Computed values

Task: estimate the r2SCAN meta-GGA result for Pt2ZnAl (I4/mmm, tetragonal).
Answer: net magnetization 0.00 Bohr magnetons per atom

Task: estimate the r²SCANh result for Li2GeS3 (Cc, monoclinic).
Answer: formation energy from the elements -1.05 eV atom⁻¹